Computed values

DFT-r2SCAN run on CoAu3Sn4 [#164] finished: V/N = 21.0 Å³/atom
DFT-HSE06 run on Cr3Pt [#221] finished: calculated bandgap energy = 0.00 eV